| Formula | Symmetry | Case | Functional | Remark | Result |
|---|---|---|---|---|---|
| Zn2Co2Cr | I4/mmm, No. 139 | neutral Co_Cr, pure-element reservoirs, 25-atom supercell | SevenNet-l3i5 (machine-learned potential) | - | defect formation energy 0.3 eV |
| Ir5Pt | P4/mmm | (110) surface, 3.8 Å film | r2SCAN+SOC | - | surface energy 2.8 J/m² |
| CoPdZn6 | P4/mmm | Au substituting for Pd, 1 in 4 | r2SCAN+rVV10 | - | density of states within about 0.4 eV of the Fermi level 0.470 states/eV per atom |
| AuCu5Sn3Bi3 | P3m1 | neutral Au-on-Sn antisite (site 2 of 3), 36-atom cell, from the pure elements | PBEsol | - | defect formation energy 0.6 eV |
| (1 0 0)-oriented Pd2RhFe3 surface | Cmmm, No. 65 | slab thickness = 5.7 Å | PBEsol | - | work function 4.8 eV |
| ordered Cd0.5Mg0.125Hg0.125Zn0.25Te | Imm2, No. 44 | - | HSE06 | - | energy of formation -0.6 eV per atom |
| (0 1 0)-oriented Al5Ag3 surface | Cm, No. 8 | slab thickness = 5.8 Å | PBEsol | - | surface energy 1.1 J/m² |
| CuMn3O4 | Fmmm, No. 69 | - | HSE06 | - | density of states within about 0.4 eV of the Fermi level 0.099 states/eV per atom; spin polarisation near the Fermi level -96.72 %; largest spin moment on one atom 3.139 μB |
| GeS2 | P4_2/nmc, No. 137 | Li_Ge, substitution level 1/8 | rev-vdW-DF2 | doubtful | net spin moment of the cell 0.097 μB; largest spin moment on one atom 0.009 μB |
| TiTa4Mo5 | P4/mmm | (110) surface, 6.8 Å film | HISS | - | calculated band gap 0.0 eV |
| MnIrO4 | I4_1md, No. 109 | neutral O_i, simulation box of 24 atoms | HSE06 | doubtful: the cells may be in different spin or electronic states, so their differences needn't come from the stated change | calculated widest gap near the Fermi level 1.165 eV; calculated gap between filled and empty levels 1.165 eV; net spin moment of the cell 0.000 μB; largest spin moment on one atom 2.928 μB |
| Rh4Zn3Sb | I4/mmm | neutral Zn-on-Sb antisite, 32-atom cell | r²SCAN | - | density of states within about 0.4 eV of the Fermi level 0.302 states/eV per atom |
| Bi2SrO4 | C2/m, No. 12 | H_O (site 3 of 4), substitution level 1/16 | MACE-MPA-0+D3(BJ) (machine-learned potential) | - | substitution energy 3.3 eV |
| CrAl8 | I4/mmm | (001) surface, 3.9 Å film | r²SCAN | - | work function 4.5 eV |
| ZnWN2 | P63/mmc | - | HSE06 | - | volume 10 Å³ per atom |
| Mg2CuInS4 | I-42m | (100) surface, 14.0 Å film | PBEsol+D3(BJ) | doubtful: it includes the strain energy of another functional's geometry | surface energy 1.5 J/m² |